DFT results

1. Mg6Pd2Bi in Immm: r2SCAN states at the Fermi level per eV per atom of its element (Pd 4d) 0.11, states at the Fermi level per eV per atom of its element (Bi 6s) 0.036, states at the Fermi level per eV per atom of its element (Bi 6p) 0.34
2. Ti4MnPd3 in P4/mmm: r2SCAN states at the Fermi level per eV per atom of its element (Ti 3d) 0.98, states at the Fermi level per eV per atom of its element (Mn 3d) 0.23, states at the Fermi level per eV per atom of its element (Pd 4d) 0.28
3. Ti4ZnGaC2 in P-6m2: r2SCAN states at the Fermi level per eV per atom of its element (Ti 3d) 0.72, states at the Fermi level per eV per atom of its element (Zn 3d) 0.016, states at the Fermi level per eV per atom of its element (Ga 4s) 0.025, states at the Fermi level per eV per atom of its element (Ga 4p) 0.17, states at the Fermi level per eV per atom of its element (C 2p) 0.058
4. ScSe in P63/mmc: r2SCAN states at the Fermi level per eV per atom of its element (Sc 3d) 0.81, states at the Fermi level per eV per atom of its element (Se 4p) 0.032
5. Nb9Pt4Ga in I4/mcm: r2SCAN states at the Fermi level per eV per atom of its element (Nb 4d) 0.87, states at the Fermi level per eV per atom of its element (Pt 5d) 0.33, states at the Fermi level per eV per atom of its element (Ga 4s) 0.013, states at the Fermi level per eV per atom of its element (Ga 4p) 0.096
6. As2Te in P-3m1: r2SCAN+rVV10 states at the Fermi level per eV per atom of its element (As 4s) 0.008, states at the Fermi level per eV per atom of its element (As 4p) 0.052, states at the Fermi level per eV per atom of its element (Te 5s) 0.008, states at the Fermi level per eV per atom of its element (Te 5p) 0.031
7. CoAl6Ge2 in P-62m: r2SCAN states at the Fermi level per eV per atom of its element (Co 3d) 0.19, states at the Fermi level per eV per atom of its element (Al 3p) 0.10, states at the Fermi level per eV per atom of its element (Ge 4s) 0.008, states at the Fermi level per eV per atom of its element (Ge 4p) 0.15
8. YSn2Te4 in Cmcm: r2SCAN+rVV10 states at the Fermi level per eV per atom of its element (Y 4d) 0.26, states at the Fermi level per eV per atom of its element (Sn 5s) 0.27, states at the Fermi level per eV per atom of its element (Sn 5p) 0.12, states at the Fermi level per eV per atom of its element (Te 5s) 0.011, states at the Fermi level per eV per atom of its element (Te 5p) 0.43
9. La2Ru in C2/m: r2SCAN+rVV10 states at the Fermi level per eV per atom of its element (La 5d) 0.62, states at the Fermi level per eV per atom of its element (La 4f) 0.055, states at the Fermi level per eV per atom of its element (Ru 4d) 0.26
10. Ca6Si2Sb in Immm: r2SCAN states at the Fermi level per eV per atom of its element (Ca 3d) 0.31, states at the Fermi level per eV per atom of its element (Si 3p) 0.22, states at the Fermi level per eV per atom of its element (Sb 5s) 0.001, states at the Fermi level per eV per atom of its element (Sb 5p) 0.025
11. Ta2MoTe6 in Cm: r2SCAN+rVV10 states at the Fermi level per eV per atom of its element (Ta 5d) 1.08, states at the Fermi level per eV per atom of its element (Mo 4d) 1.28, states at the Fermi level per eV per atom of its element (Te 5s) 0.012, states at the Fermi level per eV per atom of its element (Te 5p) 0.21
12. Sn6AsTe3S2 in C2/m: r2SCAN+rVV10 states at the Fermi level per eV per atom of its element (S 3p) 0.19
13. Zr5ZnSn3 in P63/mcm: r2SCAN states at the Fermi level per eV per atom of its element (Zr 4d) 1.02, states at the Fermi level per eV per atom of its element (Zn 3d) 0.016, states at the Fermi level per eV per atom of its element (Sn 5s) 0.011, states at the Fermi level per eV per atom of its element (Sn 5p) 0.12
14. Sr2Ag2Sn in P4/mbm: r2SCAN states at the Fermi level per eV per atom of its element (Sr 4d) 0.40, states at the Fermi level per eV per atom of its element (Ag 4d) 0.026, states at the Fermi level per eV per atom of its element (Sn 5s) 0.031, states at the Fermi level per eV per atom of its element (Sn 5p) 0.62
15. Rb3AgCd2F9 in P-3m1: r2SCAN states at the Fermi level per eV per atom of its element (Ag 4d) 1.53, states at the Fermi level per eV per atom of its element (Cd 4d) 0.038, states at the Fermi level per eV per atom of its element (F 2p) 0.12
16. CaMgZn17 in R3m: r2SCAN states at the Fermi level per eV per atom of its element (Ca 3d) 0.63, states at the Fermi level per eV per atom of its element (Zn 3d) 0.007